compound & symmetry & system & theory & result & experimental value \\
\hline
TaCu2In & No. 123 & - & DFT-PBEsol & D(E) averaged from about 0.2 eV below to about 0.2 eV above EF 0.419 states/eV per atom; ⟨vF⟩ 7.098 10⁵ m/s & - \\
Ca5MgIr2O12 & No. 1 & - & DFT-PBEsol & net magnetization 0.30 μ_B/atom & - \\
AgPdSn & No. 216 & - & DFT-PBEsol & C44 8.68 GPa; VRH Poisson's ratio 0.460; longitudinal sound speed in the polycrystalline material 3.590 km s⁻¹; transverse acoustic velocity vT in polycrystalline form 0.977 km s⁻¹; Debye temperature (elastic) 122.1 K & - \\
Sr2CoNbO6 & No. 225 & - & PET-MAD-S 1.6 (machine-learned potential) & shear modulus (VRH average) 115.8 GPa; Young's modulus E in the Hill approximation 285.6 GPa; C11 355.2 GPa; C12 89.50 GPa; C44 105.7 GPa; VRH Poisson's ratio 0.233 & - \\
Ru5Rh & C2/m & -1.2% biaxial strain in the (001) plane & DFT-PBEsol & D(E) averaged from about 0.4 eV below to about 0.4 eV above EF 0.845 states/eV per atom; elastic strain energy 8.043 meV/atom; average in-plane stress (tensile positive) -8.309 GPa & - \\
Sc4PdAu2Ga & R-3m & - & DFT-r2SCAN & bulk elastic modulus 109 GPa & - \\
FeCo2Ge & P4/mmm & +1.6% biaxial strain in the (001) plane & DFT-PBEsol & D(E) averaged from about 0.2 eV below to about 0.2 eV above EF 0.702 states/eV per atom; ⟨vF⟩ 2.738 10⁵ m/s; near-EF spin polarization -48.05 %; maximum spin magnetic moment on a single atom 2.747 μB; E_MCA (positive: easy axis, negative: easy plane) -0.058 meV/atom; uniaxial magnetocrystalline anisotropy constant Ku (positive for easy axis) -0.814 MJ/m³ & - \\
AuAgPd2In2 & No. 156 & (0001) biaxial strain, ε = +3% & DFT-HSE06 & calculated energy band gap 0.00 eV & - \\
CdS & No. 160 & at 1.5 GPa & DFT-PBEsol & calculated direct band gap 1.112 eV & CdS (P63mc) at ambient pressure: band gap 2.42 eV (bulk) \\
tetradymite-type Sb2SeTe2 & - & [1-100]–[0001] shear strain: +5.4% & PET-MAD-S 1.6+D3(BJ) (machine-learned potential) & elastic strain energy 3.951 meV/atom; shear stress 0.611 GPa & - \\
Co7Ni & No. 187 & keeping the Co7Pd lattice & BEEF-vdW & D(E) averaged from about 0.2 eV below to about 0.2 eV above EF 0.906 states/eV per atom; near-EF spin polarization -67.62 %; maximum spin magnetic moment on a single atom 1.689 μB & - \\
GdHfN2 & No. 166 & - & DFT-r2SCAN & net magnetization 1.76 μ_B/atom & - \\
LuCuO2 & No. 166 & -0.8% strain applied along the [1-100] axis & MACE-MPA-0 (machine-learned potential) & elastic strain energy 0.460 meV/atom; uniaxial stress σ (positive in tension) -1.241 GPa & - \\
LaCo & P63/mmc & +0.5% biaxial strain in the (0001) plane & HLE17 & D(E) averaged from about 0.2 eV below to about 0.2 eV above EF 0.809 states/eV per atom; ⟨vF⟩ 2.257 10⁵ m/s; near-EF spin polarization -39.90 %; maximum spin magnetic moment on a single atom 1.220 μB & - \\
SiC & No. 156 & - & DFT (LDA) & calculated energy band gap 1.69 eV & SiC (4H, P63mc): band gap 3.23 eV (indirect) \\
Ce2O3 & P-3m1 & -1.5% biaxial strain in the (11-20) plane & DFT-PBEsol & a-axis lattice constant 3.760 angstrom; c lattice constant 5.844 angstrom; calculated density 7.505 g/cm3; average nearest-neighbor distance 2.341 angstrom; minimum distance from O to its nearest neighbors 2.286 angstrom; distance from O to its farthest first-shell neighbor 2.626 angstrom & unstrained Ce2O3 (P-3m1): density 6.86 g/cm³ (293 K); unstrained Ce2O3 (hexagonal A-type, P-3m1): a = 3.89, c = 6.059 Å \\